First-principles data

Task: estimate the MACE-MPA-0 (machine-learned potential) result for TiCrPd₄ in C2/m (remark: not the ground state).
Answer: mean atomic volume 15.2 Å3/atom

Task: estimate the HSE06 hybrid DFT result for Ba₂ZnO₃ in Immm (ε_[100] = +2%, uniaxial).
Answer: mean ε_trans -0.515 %

Q: What does PET-OMat-S (machine-learned potential) give for Hf₅MoC₄N₂ in C2/m?
A: The bulk modulus B is 252 GPa.

Task: estimate the r2SCAN meta-GGA result for GeSi₅ in P3̄m1 (uniaxial [0001] strain of +2%, laterally clamped).
Answer: orientationally averaged effective hole mass (harmonic average) 0.199 m_e, E(ε) − E(0) 4.951 meV per atom and tension-positive uniaxial stress 3.867 GPa

Task: estimate the r2SCAN meta-GGA result for Cu₂WS₅ in C2/m.
Answer: mean radius of the first coordination shell around the sulfur site 2.300 Å

Q: What does rVV10 give for C₁₈H₁₀Cl₂O₂S₂ in P1̄ (at a pressure of 2 GPa) (remark: doubtful)?
A: The conduction-band effective mass is 4.56 m_e.

Q: What does BEEF-vdW give for Ag₂I₄BrCl in Pm?
A: The mean atomic volume is 39.9 Å3/atom.

Task: estimate the GAM result for MnFe₄Co₄Ni in P4mm (uniaxial [110] strain of +3%, laterally clamped).
Answer: net magnetic moment μ 2.15 μB per atom

Q: What does r2SCAN meta-GGA give for Sr₂IrH₅ in I4mm (remark: doubtful)?
A: The conduction-band effective mass is 0.95 m_e.

Q: What does PET-OMat-S (machine-learned potential) give for Sr₃RuO₆ in C2/m (ε_[100] = -1.5%, uniaxial)?
A: The E(ε) − E(0) is 1.417 meV per atom and the tension-positive uniaxial stress is -2.012 GPa.

Q: What does r2SCAN meta-GGA give for La2SbTe in Cmme?
A: The ρ is 6.290 g/cm^3, the average nearest-neighbor distance is 3.237 Å, the lattice parameter a is 9.229 Å, the lattice parameter b is 13.06 Å, the lattice parameter c is 9.233 Å and the average nearest-neighbor distance at the 6-coordinate Sb site is 3.241 Å.

Q: What does HSE06 hybrid DFT give for Eu₃Sn₂Se₂Te₃ in C2/m?
A: The net magnetic moment μ is 2.10 μB per atom.

Q: What does SCAN+rVV10 give for Rh2CoBi in I4/mmm (spins up-up-down)?
A: The N(E) within ~0.4 eV of E_F is 0.419 states/eV per atom, the spin polarisation near the Fermi level is -1.08 %, the largest on-site spin moment is 2.109 μB and the ΔE with respect to the parallel-spin start is 75.08 meV per Co atom.

Task: estimate the GGA-PBEsol result for PbGe₃C₂ in P3m1 (biaxial ε_∥ = -0.75%, (112̄0) plane).
Answer: N(E) within ~0.2 eV of E_F 0.144 states/eV per atom, E(ε) − E(0) 1.088 meV per atom and direction-averaged in-plane stress σ_ip (positive for tension) -1.347 GPa

Task: estimate the DFT-LDA result for a sheet of PbFI.
Answer: ionization potential 6.70 eV

Q: What does DFT-LDA give for thallium(I) telluride in P3̄m1?
A: The modulus of rigidity (Hill average) is 13.53 GPa, the Hill-averaged Young's modulus is 35.08 GPa, the c11 is 53.50 GPa, the c12 is 18.27 GPa, the c13 is 23.95 GPa and the c33 is 29.06 GPa.

Task: estimate the r²SCAN+rVV10 result for C₁₀HgMn₂O₁₀ in P1̄.
Answer: ΔE_f -0.78 eV atom⁻¹

Q: What does rev-vdW-DF2 give for mitrofanovite Pt₃Te₄?
A: The N(E) within ~0.2 eV of E_F is 0.339 states/eV per atom.

Q: What does r2SCAN meta-GGA give for Ti6Ge2Si in P-62m?
A: The bulk modulus B is 142 GPa.

Q: What does HSE06 hybrid DFT give for Hg₅ZnSe₃Te₃ in P3m1?
A: The calculated band gap E_g is 0.00 eV.

Task: estimate the r2SCAN meta-GGA result for La₃TiAl₂O₉ in P3̄m1.
Answer: ΔE_f -3.61 eV atom⁻¹

Task: estimate the r2SCAN meta-GGA result for La₂Y₃LuO₉ in P3m1 (ε_[0001] = -1.2%, uniaxial).
Answer: E(ε) − E(0) 0.862 meV per atom and tension-positive uniaxial stress -1.401 GPa

Task: estimate the GGA-PBEsol result for Ti₄RuAl₅ in P4/mmm.
Answer: ΔE_f -0.44 eV atom⁻¹

Task: estimate the MACE-MPA-0 (machine-learned potential) result for MgMn₂B₂ in I4/mmm.
Answer: bulk modulus B 139 GPa